crystal, symmetry, case, experimental value, theory, remark, result
TiVO4, "I-4m2, No. 119", -, -, LDA, -, magnetic moment 0.2 Bohr magnetons per atom
ZrGeO4, I-4m2, "(100) surface, 5.8 Å film", -, PBE, -, nearest-neighbor distance averaged over all atoms 1.880 Å; height difference between the highest and lowest nuclei in the film 4.709 Å; shortest interatomic contact 1.771 Å
Li3Al2GaO6, "C2/m, No. 12", -, -, PBEsol, -, m_h* (harmonic average over directions) 1.323 m₀; formation energy referenced to the R-3m phases of LiAlO2 and LiGaO2 7.521 meV per atom
Al5As2Sb3, "I-4m2, No. 119", "Sb_{i}^{×}, cell size N_atoms = 30", -, PBEsol, -, maximum atomic displacement in the host lattice 1.823 Å
Ca2OsH6, "Fm-3m, No. 225", -, -, PBEsol, -, ε_s 11
Hf2ZrTiSi8, "Pm, No. 6", "Zr_{Hf}^{×} (site 2 of 2), relative to the pure elements, supercell of 24 atoms", -, PBE, doubtful: it includes the strain energy of another functional's geometry, defect formation energy -0.3 eV
Ta2O5 (010) surface, "Pmmn, No. 59", t_film = 13.0 Å, Ta2O5 (phase not stated): electron affinity 3.3 eV, PBEsol, -, CBM depth below vacuum 4.8 eV
Au2Al, -, "film, in (110) orientation,, t ≈ 9 Å, outermost Al atoms replaced with Hf", -, PBEsol, -, computed bandgap energy 0.0 eV
TiGe2O6 (001) surface, "C2, No. 5", t_film = 5.9 Å, -, PBE, -, nearest-neighbor distance averaged over all atoms 1.715 Å; height difference between the highest and lowest nuclei in the film 4.651 Å; shortest interatomic contact 1.646 Å
Sr2HgSn, I4/mmm, -, -, HSE06@PBE, -, computed bandgap energy 0.5 eV
PtNiSi2, Pmc21, "(010) surface, 11.7 Å film", -, PBE, -, density of states within about 0.2 eV of the Fermi energy 0.506 states/eV per atom
hcp Ru (10-10) surface, "P6_3/mmc, No. 194", t_film = 9.3 Å, -, PBE, -, surface energy 3.0 J/m2
Ga8Se5S3, "P3m1, No. 156", "Si_{Ga} (site 5 of 8), 12.5% Si doping", -, PBE+D3(BJ), doubtful, total spin moment m_s of the cell 0.348 Bohr magnetons; largest single-site spin moment (m_max) 0.061 Bohr magnetons
PdSi (001) surface, "P2_13, No. 198", t_film = 9.8 Å, -, PBE, -, WF 4.6 eV
β-InSe, "P6_3/mmc, No. 194", "ultrathin sheet, 3-layer", -, LDA, -, E_vac − E_VBM 5.7 eV
rock-salt NbC, Fm-3m, "(001) surface, 11.2 Å film", -, PBE, -, nearest-neighbor distance averaged over all atoms 2.182 Å; height difference between the highest and lowest nuclei in the film 9.051 Å; shortest interatomic contact 2.098 Å